Simulation summary

| formula | space group | system | theory | ionization potential [eV] |
|---|---|---|---|---|
| orthorhombic AlNaF4 | Cmcm, #63 | (010) face | DFT-r2SCAN | 8.2 |
| tetragonal Pb4BaO5 | P4/n, #85 | (001) face | DFT-r2SCAN | 3.9 |
| orthorhombic PNS | P212121, #19 | (001) face | r2SCAN+D4 | 7.0 |
| InSBr | Pbca | (001) surface | DFT-r2SCAN | 7.5 |
| monoclinic SnMnCu2O4 | P2/m, #10 | (11-1) face | r2SCAN+U | 4.8 |
| LaCoO3 | R-3c | (11-20) surface, no spin | DFT-r2SCAN | 5.2 |
| orthorhombic Bi2AlCs3 | Immm, #71 | (110) face | r2SCAN+rVV10 | 2.3 |
| rhombohedral Sn6Zn7K4Sb10 | R3m, #160 | (11-20) face | DFT-r2SCAN | 4.0 |
| ZnFeOF3 | P21/m | (10-1) surface | r2SCAN+U | 7.0 |
| As4S5 | P21/m | (10-1) surface | r2SCAN+rVV10 | 6.2 |
| orthorhombic NiNaF5 | P212121, #19 | (100) face, nonmagnetic calculation | DFT-r2SCAN | 9.2 |
| monoclinic Sc2LaBaTlSe2S4 | Cc, #9 | (010) face | DFT-r2SCAN | 4.7 |